Computed values

According to MACE-MPA-0 (machine-learned potential), YScSi2O7 in No. 15 (C2 configuration, 33% heteroatomic pairs) has an incompressibility of 146 GPa.